Relaxed structures from a DFT study of these cases:
- an O vacancy with added N near the interface of amorphous La2O3 on amorphous HfO2
- an O vacancy near the interface of amorphous La2O3 on amorphous HfO2

They can include metastable forms and reference structures, such as a clean host or a free molecule. Learned potentials proposed many of the starting structures, and made any amorphous part.

A periodic cell (Hf40La36NO133, charge +5), relaxed in HSE06:
210
Lattice="11 0 0 0 11 0 0 0 24.8596" pbc="T T T"
La 1.952 9.174 0.015
O 8.284 2.221 0.309
La 1.166 4.691 0.259
O 4.431 6.209 0.255
Hf 9.636 7.131 0.267
O 0.603 7.287 0.75
La 7.609 10.595 0.907
O 0.77 10.878 0.851
La 4.446 2.082 0.994
La 7.644 4.337 1.35
O 0.224 3.081 1.523
O 5.97 8.602 1.547
O 8.988 8.558 1.465
O 9.427 5.756 1.792
O 2.852 8.573 1.992
O 5.926 0.67 2.308
O 3.637 3.718 2.461
La 3.981 6.024 2.758
La 0.663 0.699 2.947
O 6.286 5.69 2.887
La 0.634 7.826 3.089
La 4.528 9.773 3.108
O 9.299 0.246 3.273
La 7.726 7.598 3.255
O 7.997 3.43 3.488
La 10.512 4.189 3.713
O 3.096 0.639 3.765
O 1.417 5.843 3.941
La 7.492 1.229 4.038
O 0.819 9.786 4.327
O 0.768 2.447 4.534
O 9.756 7.624 4.537
O 6.825 9.478 4.468
La 3.157 2.889 4.606
O 3.993 8.087 4.748
La 6.431 4.556 5.014
O 4.144 5.067 4.964
O 7.217 6.607 5.539
La 9.646 9.871 5.454
O 9.844 4.095 5.949
La 2.472 10.602 5.941
O 5.493 2.568 6.01
O 8.57 0.93 6.202
La 2.557 6.487 6.246
La 5.735 8.321 6.205
La 9.422 6.282 6.611
O 2.368 2.108 6.897
La 10.859 2.088 6.881
O 0.358 10.664 6.872
O 4.931 10.444 6.957
O 2.623 8.685 7.322
La 6.639 0.979 7.483
O 9.138 8.614 7.51
O 0.562 6.496 7.667
O 3.724 5.434 7.96
La 4.065 3.129 8.135
La 0.474 8.765 8.407
O 8.218 6.025 8.596
O 5.579 7.965 8.727
La 3.981 9.733 9.042
O 6.367 2.733 9.148
O 10.81 1.566 9.188
O 4.067 1.029 9.444
La 7.822 8.175 9.365
O 7.184 10.82 9.5
La 4.239 6.476 9.933
O 1.802 10.216 9.861
La 7.949 4.359 10.015
La 0.893 5.307 10.102
O 2.121 7.282 10.076
O 2.792 3.791 10.269
La 1.852 1.431 10.413
La 9.415 0.239 10.463
O 9.979 8.985 10.478
O 10.064 4.059 10.64
La 5.803 1.141 11.008
O 7.529 6.345 11.408
O 4.098 8.688 11.502
La 1.485 8.85 11.738
O 6.223 3.415 12.033
O 10.986 0.969 12.18
O 7.95 1.94 12.229
O 0.008 6.973 12.23
O 8.002 10.09 12.228
O 3.671 1.471 12.251
O 4.673 5.905 12.31
O 1.281 4.686 12.47
La 8.992 7.989 12.723
La 10.359 3.194 12.799
La 3.405 3.787 12.822
N 7.261 2.954 12.882
O 8.089 4.039 12.925
Hf 6.592 5.583 13.039
Hf 4.342 7.812 13.261
O 2.024 10.584 13.338
O 2.371 7.526 13.543
O 6.403 7.574 13.592
O 6.003 0.761 13.656
Hf 8.044 0.047 13.929
Hf 0.906 6.208 13.853
Hf 3.818 0.393 13.997
O 9.958 9.852 14.142
Hf 0.438 0.446 14.209
O 4.41 9.48 14.432
O 9.528 1.419 14.5
O 1.193 2.332 14.493
O 5.498 4.386 14.451
O 10.671 4.624 14.654
O 7.87 5.994 14.685
O 2.517 5.032 14.834
O 4.116 2.164 14.898
O 10.332 7.289 14.872
Hf 6.161 2.442 14.983
O 7.66 9.33 15.298
O 4.644 7.017 15.363
Hf 6.68 7.395 15.689
O 7.467 0.991 15.768
Hf 1.184 3.761 15.941
O 2.705 10.981 15.89
O 8.125 3.507 16.008
Hf 9.376 5.484 16.006
Hf 9.716 8.922 16.046
Hf 4.24 4.977 16.085
O 0.004 0.106 16.229
O 5.111 0.211 16.404
Hf 3.955 9.225 16.414
Hf 9.333 1.531 16.718
O 5.467 3.073 16.837
O 2.956 3.497 16.839
O 0.431 5.722 16.771
O 8.578 7.318 16.808
O 10.728 2.985 17.119
O 2.258 8.446 17.135
O 5.807 8.645 17.123
Hf 6.815 10.48 17.105
Hf 3.745 1.616 17.21
O 5.985 5.642 17.221
O 8.834 10.477 17.387
O 3.393 6.104 17.559
Hf 1.449 10.393 17.56
O 10.858 8.959 17.692
Hf 7.147 3.796 17.804
O 1.851 1.439 18.036
O 8.802 5.038 17.963
O 7.878 1.891 18.156
O 3.514 10.395 18.219
Hf 1.448 6.616 18.253
Hf 4.849 6.287 18.949
O 10.092 1.111 18.991
O 1.429 4.569 18.951
O 6.257 10.401 19.015
O 4.6 1.736 19.125
Hf 0.574 2.692 19.142
O 8.477 8.512 19.165
Hf 8.902 6.538 19.254
Hf 9.835 10.047 19.283
O 0.897 10.38 19.541
O 10.877 6.978 19.606
O 6.853 6.548 19.683
O 7.041 3.498 19.807
O 4.441 4.593 19.796
O 2.745 6.683 20.023
O 4.799 8.012 20.016
Hf 4.463 10.834 19.956
Hf 6.703 8.67 20.151
Hf 8.429 1.908 20.295
O 9.929 3.338 20.265
Hf 5.27 2.907 20.744
O 8.506 10.792 20.747
O 1.707 2.667 20.814
Hf 2.444 4.723 20.785
O 3.133 9.68 21.089
O 10.345 9.136 21.202
O 9.082 5.896 21.256
Hf 1.215 9.985 21.443
O 5.723 9.977 21.405
O 0.654 5.24 21.484
O 4.125 1.089 21.643
O 6.714 1.727 21.575
Hf 3.627 7.71 21.787
O 7.611 8 21.79
Hf 10.85 7.056 21.915
O 3.73 3.54 21.989
Hf 10.116 4.061 22.235
O 6.113 4.283 22.27
O 9.093 2.22 22.367
Hf 7.355 5.982 22.446
O 1.555 8.16 22.388
O 3.017 5.9 22.515
Hf 8.61 9.617 22.52
O 1.116 0.462 22.68
O 5.401 6.748 22.656
Hf 2.491 2.053 22.784
Hf 5.014 10.76 23.124
O 0.636 3.148 23.349
Hf 7.272 2.598 23.419
O 8.383 4.423 23.372
O 9.772 8.155 23.357
Hf 4.498 4.838 23.555
O 10.57 5.755 23.621
O 4.11 8.873 23.626
O 6.709 9.486 23.83
O 9.081 10.763 23.989
O 3.405 0.667 24.135
O 6.089 1.033 24.189
O 3.073 3.464 24.345
O 7.461 6.676 24.406
La 10.481 1.459 24.544
Hf 5.7 7.789 24.6
O 5.847 3.671 24.735

A periodic cell (Hf40La36NO133, charge +4, net moment 1 μB), relaxed in HSE06:
210
Lattice="11 0 0 0 11 0 0 0 24.8596" pbc="T T T"
La 1.982 9.159 0.024
O 8.296 2.203 0.311
La 1.168 4.669 0.274
O 4.444 6.193 0.258
Hf 9.654 7.115 0.267
O 0.618 7.295 0.726
La 7.627 10.581 0.92
O 0.784 10.848 0.861
La 4.453 2.061 0.991
La 7.663 4.335 1.349
O 0.247 3.041 1.515
O 9 8.53 1.476
O 5.991 8.601 1.543
O 9.491 5.706 1.755
O 2.887 8.525 1.992
O 5.937 0.655 2.282
O 3.631 3.721 2.429
La 3.968 6.001 2.763
O 6.306 5.697 2.897
La 0.668 0.691 2.96
La 0.635 7.838 3.073
La 4.548 9.758 3.121
O 9.317 0.215 3.291
La 7.718 7.623 3.287
O 8.045 3.448 3.475
O 3.117 0.613 3.727
La 10.549 4.186 3.716
O 1.462 5.865 3.874
La 7.456 1.26 4.048
O 0.86 9.769 4.335
O 0.792 2.443 4.528
O 9.763 7.634 4.523
O 6.79 9.479 4.468
La 3.235 2.845 4.589
O 3.998 8.126 4.809
La 6.47 4.574 5.003
O 4.167 5.029 4.981
La 9.672 9.905 5.447
O 5.683 2.416 5.615
O 7.228 6.651 5.575
O 9.888 4.132 5.948
La 2.533 10.594 5.954
O 8.627 0.957 6.201
La 2.593 6.544 6.251
La 5.75 8.355 6.28
La 9.453 6.33 6.601
O 2.439 2.125 6.847
O 0.414 10.698 6.848
La 10.879 2.096 6.875
O 4.976 10.488 7.013
O 2.709 8.73 7.387
La 6.662 1.06 7.464
O 9.134 8.669 7.5
O 0.596 6.574 7.603
O 3.794 5.552 7.953
La 3.965 3.242 8.199
La 0.523 8.83 8.403
O 8.371 6.095 8.657
O 5.642 8.041 8.815
O 6.325 2.915 8.863
La 4.076 9.854 9.147
O 10.812 1.53 9.177
La 7.904 8.187 9.411
O 4.068 1.172 9.483
O 7.169 0.124 9.605
O 1.866 10.243 9.876
La 7.843 4.411 9.995
La 4.21 6.551 9.978
O 2.588 3.795 10.125
La 0.752 5.358 10.116
O 2.046 7.272 10.119
La 1.799 1.449 10.441
O 10.042 9.039 10.407
La 9.373 0.263 10.492
O 9.978 4.006 10.669
La 5.766 1.598 11.015
O 7.533 6.379 11.418
O 5.755 3.999 11.496
O 4.031 8.713 11.512
La 1.404 8.875 11.736
O 10.985 0.97 12.208
O 10.936 6.962 12.242
O 3.686 1.556 12.262
O 8.045 9.979 12.271
O 8.047 1.807 12.361
O 4.471 6.024 12.387
O 1.246 4.704 12.45
La 10.361 3.194 12.802
La 3.401 3.856 12.768
O 7.996 3.936 12.824
La 8.885 7.881 12.84
Hf 6.424 5.484 12.883
N 7.522 2.761 13.151
Hf 4.267 7.864 13.287
O 2.04 10.62 13.317
O 6.311 7.516 13.579
O 2.277 7.607 13.595
O 5.992 0.758 13.665
Hf 0.878 6.22 13.85
Hf 8.052 0.012 13.923
Hf 3.83 0.411 13.977
Hf 0.45 0.439 14.242
O 9.982 9.831 14.194
O 5.462 4.345 14.415
O 9.551 1.389 14.541
O 1.178 2.334 14.508
O 4.424 9.517 14.466
O 7.85 5.961 14.614
O 10.648 4.616 14.654
O 2.492 5.038 14.828
O 10.303 7.252 14.893
O 4.111 2.13 14.952
Hf 6.171 2.411 15.013
O 7.652 9.276 15.278
O 4.568 7.035 15.39
Hf 6.628 7.322 15.645
O 7.474 0.945 15.779
Hf 1.16 3.766 15.945
O 2.699 10.965 15.904
O 8.089 3.5 15.998
Hf 9.324 5.468 15.977
Hf 4.207 4.959 16.069
Hf 9.697 8.885 16.063
O 0.019 0.117 16.271
Hf 3.952 9.203 16.422
O 5.119 0.195 16.453
Hf 9.345 1.492 16.72
O 2.934 3.486 16.834
O 0.41 5.707 16.782
O 8.541 7.284 16.792
O 5.456 3.064 16.855
O 10.728 2.956 17.132
O 5.803 8.599 17.115
Hf 6.815 10.418 17.088
Hf 3.739 1.603 17.201
O 5.97 5.632 17.178
O 2.253 8.418 17.151
O 8.833 10.449 17.397
O 3.373 6.064 17.563
Hf 1.455 10.372 17.574
O 10.857 8.931 17.697
Hf 7.142 3.775 17.811
O 8.793 5.014 17.954
O 1.863 1.414 18.067
O 7.903 1.894 18.165
Hf 1.437 6.605 18.246
O 3.512 10.358 18.236
Hf 4.845 6.273 18.93
O 10.098 1.081 19.021
O 1.429 4.548 18.956
O 6.265 10.368 19.007
O 4.609 1.718 19.13
Hf 0.578 2.672 19.144
O 8.487 8.481 19.163
Hf 8.902 6.505 19.251
Hf 9.84 10.02 19.294
O 10.875 6.955 19.614
O 0.901 10.345 19.551
O 6.851 6.525 19.653
O 7.048 3.485 19.818
O 4.455 4.581 19.791
O 2.746 6.668 20.023
O 4.804 7.986 20.017
Hf 4.475 10.817 19.951
Hf 6.708 8.644 20.141
Hf 8.437 1.889 20.295
O 9.934 3.322 20.271
Hf 5.278 2.889 20.743
O 1.711 2.652 20.823
Hf 2.45 4.709 20.78
O 8.501 10.764 20.75
O 3.143 9.665 21.099
O 10.35 9.118 21.211
O 9.082 5.87 21.256
O 5.732 9.954 21.402
O 0.662 5.22 21.485
Hf 1.223 9.963 21.453
O 4.134 1.071 21.645
O 6.721 1.708 21.578
Hf 3.636 7.691 21.785
O 7.611 7.971 21.78
Hf 10.853 7.035 21.912
O 3.74 3.526 21.984
Hf 10.126 4.04 22.241
O 6.124 4.266 22.276
O 9.101 2.199 22.371
O 1.561 8.139 22.392
O 3.028 5.883 22.514
Hf 7.365 5.962 22.459
Hf 8.6 9.594 22.525
O 1.126 0.446 22.684
O 5.411 6.729 22.662
Hf 2.499 2.039 22.782
Hf 5.024 10.743 23.119
O 9.754 8.119 23.346
Hf 7.282 2.579 23.424
O 0.643 3.128 23.355
O 8.395 4.404 23.382
Hf 4.507 4.821 23.558
O 10.582 5.735 23.618
O 4.127 8.856 23.626
O 6.726 9.466 23.825
O 9.096 10.735 23.991
O 3.416 0.646 24.133
O 6.101 1.013 24.184
O 3.08 3.447 24.338
O 7.466 6.654 24.417
La 10.497 1.431 24.549
Hf 5.711 7.773 24.607
O 5.856 3.652 24.738

A periodic cell (Hf40La36NO133, charge +3), relaxed in HSE06:
210
Lattice="11 0 0 0 11 0 0 0 24.8596" pbc="T T T"
La 2.013 9.209 0.001
O 4.436 6.195 0.227
Hf 9.627 7.132 0.2
O 8.278 2.185 0.308
La 1.09 4.731 0.411
O 0.574 7.431 0.619
La 7.623 10.55 0.892
O 0.805 10.861 0.877
La 4.516 2.013 0.987
La 7.674 4.326 1.324
O 0.205 2.976 1.537
O 8.985 8.524 1.454
O 6.011 8.594 1.502
O 9.537 5.664 1.626
O 2.908 8.528 1.987
O 5.998 0.612 2.283
O 3.957 3.595 2.513
La 3.948 5.883 2.617
O 6.345 5.71 2.837
O 1.467 5.597 2.907
La 0.782 0.637 3.003
La 0.645 7.797 2.962
La 4.608 9.722 3.131
La 7.756 7.601 3.255
O 9.447 0.205 3.384
O 8.095 3.453 3.468
La 10.572 4.117 3.649
O 3.211 0.575 3.786
La 7.532 1.238 4.055
O 0.951 9.685 4.294
O 9.798 7.544 4.415
O 6.963 9.503 4.427
O 0.898 2.445 4.51
La 3.321 2.814 4.65
La 6.424 4.592 4.917
O 4.079 5.127 4.919
O 4.092 8.438 5.032
La 9.768 9.867 5.418
O 5.77 2.424 5.564
O 7.275 6.572 5.598
O 10.095 4.192 5.978
La 2.739 10.519 5.979
O 8.738 0.963 6.194
La 2.874 6.768 6.345
La 6.142 8.518 6.412
La 9.524 6.353 6.582
O 0.545 10.68 6.799
La 0.01 2.082 6.853
O 2.539 2.166 6.873
O 0.686 7.117 6.944
O 5.129 10.577 7.1
O 8.584 8.685 7.329
La 6.785 1.167 7.492
O 2.941 8.815 7.641
O 3.875 5.598 8.008
La 3.978 3.294 8.327
La 0.693 8.944 8.418
O 6.426 3.056 8.792
O 5.784 8.03 8.923
O 9.138 6.167 8.967
O 10.899 1.456 9.137
La 4.295 9.963 9.271
La 8.046 8.21 9.521
O 7.134 0.21 9.648
O 4.106 1.288 9.564
La 7.876 4.496 9.995
La 4.127 6.617 10.026
O 2.024 10.259 9.958
O 1.863 7.231 10.075
O 2.499 3.842 10.205
La 0.51 5.361 10.314
O 10.126 9.231 10.268
La 9.353 0.405 10.498
La 1.804 1.45 10.504
O 9.874 3.749 10.716
La 5.821 1.733 11.13
O 5.63 4.153 11.319
O 7.502 6.403 11.433
O 3.967 8.649 11.538
La 1.345 8.889 11.736
O 10.959 0.971 12.254
O 3.693 1.586 12.311
O 10.823 6.962 12.267
O 8.048 9.901 12.279
O 8.004 1.674 12.366
O 4.351 6.005 12.42
O 1.093 4.689 12.502
La 3.274 3.874 12.738
O 7.846 3.915 12.721
Hf 6.336 5.436 12.822
La 10.143 3.135 12.939
La 8.757 7.837 12.995
N 7.29 2.689 13.086
Hf 4.191 7.827 13.333
O 2.027 10.622 13.304
O 6.236 7.445 13.607
O 2.188 7.605 13.607
O 5.96 0.658 13.694
Hf 8.021 0.049 13.867
Hf 0.794 6.218 13.883
Hf 3.821 0.396 13.991
O 9.963 9.819 14.229
Hf 0.444 0.419 14.265
O 5.41 4.353 14.401
O 1.14 2.321 14.547
O 4.372 9.485 14.485
O 9.537 1.369 14.581
O 10.606 4.61 14.707
O 7.842 5.96 14.661
O 2.436 5.035 14.834
O 10.265 7.244 14.947
O 4.105 2.095 14.982
Hf 6.18 2.408 14.964
O 7.626 9.188 15.306
O 4.5 7.035 15.424
Hf 6.573 7.259 15.683
O 7.441 0.908 15.774
O 2.653 10.945 15.902
O 8.067 3.472 16.002
Hf 1.124 3.753 15.968
Hf 9.293 5.452 16.029
Hf 4.17 4.927 16.058
Hf 9.668 8.894 16.096
O 10.986 0.099 16.296
Hf 3.921 9.171 16.436
O 5.075 0.132 16.464
Hf 9.309 1.475 16.734
O 5.431 3.064 16.837
O 2.91 3.473 16.831
O 0.377 5.699 16.813
O 8.539 7.252 16.883
O 5.763 8.55 17.149
Hf 6.786 10.37 17.06
Hf 3.725 1.591 17.181
O 10.692 2.946 17.151
O 5.942 5.621 17.162
O 2.216 8.399 17.174
O 8.798 10.44 17.406
O 3.346 6.036 17.567
Hf 1.432 10.37 17.587
O 10.834 8.935 17.731
Hf 7.104 3.739 17.811
O 8.757 4.966 17.984
O 1.848 1.417 18.059
O 7.867 1.878 18.173
O 3.476 10.343 18.244
Hf 1.42 6.6 18.253
Hf 4.816 6.258 18.924
O 10.067 1.085 19.012
O 1.414 4.523 18.959
O 6.237 10.36 18.986
O 4.594 1.717 19.117
Hf 0.561 2.659 19.154
Hf 8.874 6.517 19.211
O 8.463 8.497 19.177
Hf 9.819 10.031 19.302
O 6.826 6.519 19.63
O 10.852 6.948 19.612
O 0.882 10.384 19.563
O 7.017 3.472 19.822
O 4.43 4.569 19.799
Hf 4.453 10.82 19.937
O 2.717 6.655 20.02
O 4.769 7.97 20.006
Hf 6.671 8.635 20.116
Hf 8.417 1.894 20.296
O 9.924 3.31 20.285
Hf 5.25 2.875 20.75
O 8.479 10.783 20.746
O 1.689 2.64 20.841
Hf 2.429 4.694 20.784
O 3.126 9.665 21.093
O 9.058 5.872 21.232
O 10.336 9.132 21.195
O 5.714 9.954 21.378
O 0.641 5.208 21.472
Hf 1.207 9.97 21.456
O 4.117 1.072 21.635
O 6.699 1.698 21.581
Hf 3.613 7.682 21.773
O 7.566 7.973 21.757
Hf 10.833 7.027 21.88
O 3.712 3.511 22.004
Hf 10.127 4.03 22.259
O 6.099 4.257 22.262
O 9.084 2.192 22.375
Hf 7.344 5.955 22.424
O 1.54 8.138 22.377
O 3.013 5.876 22.498
Hf 8.566 9.599 22.497
O 5.39 6.723 22.637
O 1.121 0.432 22.713
Hf 2.459 2.056 22.822
Hf 5.011 10.75 23.09
O 9.691 8.091 23.274
Hf 7.276 2.577 23.412
O 0.626 3.114 23.377
O 8.378 4.403 23.37
Hf 4.478 4.802 23.554
O 10.576 5.739 23.604
O 4.129 8.86 23.597
O 6.722 9.469 23.796
O 9.113 10.702 23.976
O 3.412 0.637 24.124
O 6.101 0.997 24.171
O 3.062 3.468 24.394
O 7.45 6.655 24.38
La 10.491 1.422 24.582
Hf 5.71 7.773 24.57
O 5.859 3.649 24.718

A periodic cell (Hf40La36NO133, charge +2, net moment 1 μB), relaxed in HSE06:
210
Lattice="11 0 0 0 11 0 0 0 24.8596" pbc="T T T"
La 1.953 9.251 0.051
O 8.255 2.224 0.335
O 4.424 6.204 0.279
Hf 9.61 7.17 0.279
La 1.097 4.789 0.425
O 0.513 7.515 0.779
La 7.574 10.594 0.88
O 0.71 10.89 0.879
La 4.461 1.967 1.094
La 7.556 4.394 1.381
O 8.831 8.572 1.416
O 0.254 2.978 1.532
O 5.901 8.656 1.518
O 9.508 5.637 1.615
O 2.856 8.593 2.018
O 6.051 0.624 2.324
O 4.292 3.689 2.539
La 3.988 5.969 2.72
O 1.512 5.612 2.872
O 6.381 5.839 2.94
La 0.796 0.754 2.98
La 0.793 7.859 3.174
La 4.568 9.767 3.172
O 3.269 0.799 3.25
La 7.744 7.744 3.34
O 9.489 0.273 3.5
O 8.071 3.505 3.485
La 10.575 4.155 3.586
La 7.56 1.272 4.085
O 9.793 7.753 4.399
O 1.048 9.897 4.401
O 1.059 2.579 4.506
O 6.677 9.425 4.495
La 3.49 2.745 4.576
La 6.478 4.641 4.966
O 4.105 5.082 4.965
O 3.925 8.24 4.952
O 5.829 2.452 5.605
La 9.865 9.993 5.614
O 7.339 6.611 5.716
O 10.126 4.266 5.83
La 2.637 10.363 6.117
O 8.456 0.81 6.247
La 5.778 8.287 6.406
La 2.758 6.357 6.53
O 0.721 7.375 6.525
La 9.614 6.421 6.557
O 2.814 1.791 6.691
La 0.531 2.544 6.878
O 5.091 10.42 7.09
O 0.58 10.682 7.096
La 6.603 1.125 7.48
O 9.154 8.68 7.612
O 1.768 4.385 7.718
O 3.042 8.55 7.719
O 4.453 5.518 8.009
La 3.87 3.275 8.319
La 0.61 8.728 8.468
O 9.635 5.826 8.873
O 5.905 8.04 9.005
O 6.487 2.918 9.156
O 0.535 2.192 9.321
La 4.269 9.764 9.266
O 7.44 0.02 9.53
O 4.272 1.098 9.57
La 8.047 8.756 9.607
La 7.907 4.701 9.798
La 0.631 4.81 9.905
La 4.033 6.481 10.01
O 1.772 6.989 9.976
O 2.032 10.158 9.964
La 9.725 0.851 10.265
O 3.106 4.018 10.439
O 10.213 9.513 10.379
O 9.539 3.555 10.708
La 2.132 1.255 10.753
La 6.075 1.403 11.054
O 3.942 8.519 11.532
O 7.68 6.173 11.644
La 1.356 8.751 11.71
O 8.338 1.323 12.11
O 0.094 1.163 12.238
O 6.433 3.553 12.152
O 4.643 5.877 12.349
O 10.812 7.039 12.35
O 7.709 9.68 12.331
O 3.85 1.607 12.354
O 1.05 4.602 12.449
La 3.283 3.875 12.831
La 9.952 3.154 12.934
Hf 6.542 5.489 13.122
La 8.788 7.861 13.059
O 2.075 10.68 13.186
N 7.222 3.437 13.253
Hf 4.255 7.731 13.321
O 2.274 7.437 13.54
Hf 8.067 0.109 13.641
O 6.03 0.804 13.627
Hf 0.773 6.141 13.818
O 6.285 7.435 13.765
Hf 3.878 0.384 14.01
O 9.901 9.877 14.131
Hf 0.477 0.469 14.2
O 4.375 9.443 14.408
O 5.326 4.395 14.533
O 9.602 1.448 14.562
O 1.234 2.297 14.593
O 10.606 4.595 14.725
O 7.886 5.92 14.763
O 2.422 5.019 14.88
O 4.137 2.07 15.03
Hf 6.214 2.428 15.018
O 10.31 7.267 15.021
O 4.49 7.067 15.485
O 7.656 9.073 15.475
O 7.488 0.854 15.689
Hf 6.607 7.247 15.836
O 2.648 10.894 15.852
O 8.043 3.406 16.02
Hf 1.138 3.717 15.986
Hf 4.14 4.941 16.137
Hf 9.386 5.469 16.13
Hf 9.703 8.957 16.089
O 10.966 10.996 16.222
O 5.085 0.088 16.391
Hf 3.92 9.131 16.398
Hf 9.294 1.468 16.699
O 5.446 3.016 16.888
O 2.918 3.463 16.881
O 0.38 5.671 16.873
O 8.603 7.212 16.995
Hf 6.805 10.36 17.045
Hf 3.735 1.559 17.189
O 10.673 2.937 17.151
O 5.932 5.607 17.23
O 2.218 8.4 17.181
O 5.737 8.545 17.215
O 8.809 10.469 17.434
O 3.338 6.065 17.633
Hf 1.431 10.355 17.574
O 10.829 8.94 17.759
Hf 7.109 3.714 17.853
O 1.819 1.408 18.015
O 8.763 4.929 18.034
O 7.875 1.858 18.174
O 3.484 10.373 18.21
Hf 1.41 6.6 18.309
O 1.404 4.533 18.998
Hf 4.805 6.261 18.995
O 6.22 10.374 18.976
O 10.08 1.086 19.068
O 4.571 1.716 19.134
Hf 0.552 2.658 19.177
Hf 8.862 6.538 19.22
O 8.45 8.52 19.204
Hf 9.823 10.038 19.325
O 6.817 6.535 19.648
O 10.836 6.965 19.637
O 0.898 10.369 19.565
O 6.999 3.443 19.847
O 4.406 4.567 19.849
Hf 4.436 10.823 19.943
O 2.701 6.659 20.07
O 4.757 7.976 20.061
Hf 6.657 8.661 20.133
Hf 8.412 1.89 20.339
O 9.92 3.32 20.301
O 1.689 2.64 20.847
Hf 5.226 2.869 20.795
Hf 2.407 4.697 20.835
O 8.46 10.786 20.763
O 3.117 9.672 21.11
O 10.326 9.148 21.223
O 9.042 5.894 21.266
O 5.706 9.988 21.384
O 0.616 5.233 21.492
Hf 1.2 9.983 21.473
O 4.099 1.084 21.643
O 6.682 1.702 21.625
Hf 3.589 7.686 21.829
O 7.539 7.985 21.776
Hf 10.806 7.051 21.926
O 3.692 3.514 22.056
Hf 10.101 4.061 22.274
O 6.076 4.274 22.272
O 9.066 2.222 22.386
O 1.519 8.161 22.417
Hf 7.318 5.973 22.459
Hf 8.543 9.607 22.521
O 2.978 5.879 22.555
O 1.087 0.457 22.712
O 5.355 6.731 22.67
Hf 2.439 2.064 22.864
Hf 4.984 10.764 23.105
O 9.669 8.114 23.323
O 0.617 3.147 23.375
O 8.362 4.427 23.386
Hf 7.246 2.6 23.457
Hf 4.463 4.799 23.613
O 10.58 5.786 23.642
O 4.095 8.873 23.618
O 6.688 9.483 23.799
O 9.067 10.763 23.958
O 3.368 0.635 24.125
O 6.054 1.011 24.208
O 7.401 6.663 24.409
O 3.041 3.474 24.453
La 10.455 1.468 24.582
Hf 5.676 7.795 24.605
O 5.843 3.654 24.718
